We ran r²SCAN on Sr3Pt7Sn2 (space group R-3m) and found that its bare conduction-electron plasma energy E_p is 3.73 eV, its smallest eigenvalue of the unscreened plasma frequency tensor is 2.53 eV, its lowest plasmon energy ħω_pl is 11.51 eV, its localized surface plasmon resonance quality factor −ε_1/ε_2 at 633 nm is 0.46, its solar absorptance of an opaque sample is 38 % and its visible light transmittance of a 10 nm film is 31 %.
We ran r²SCAN on Sr3Pt7Cu2 (space group R-3m) and found that its real part of the dielectric constant at a wavelength of 633 nm is -6.4 and its imaginary part of the relative permittivity at 633 nm is 23.
We ran r²SCAN on the Ba-Al-Sn compound Ba2AlSn3 (space group Cm) and found that its 5d-projected local density of states at the Fermi level per eV per barium atom is 0.52, its 3p-projected local density of states at the Fermi level per eV per aluminum atom is 0.47, its 5s-projected local density of states at the Fermi level per eV per tin atom is 0.023 and its 5p-projected local density of states at the Fermi level per eV per tin atom is 0.27.
We ran r²SCAN on chromium nickel boride (Cr2NiB2) (space group Immm) and found that its volume is 9.1 Å³ per atom.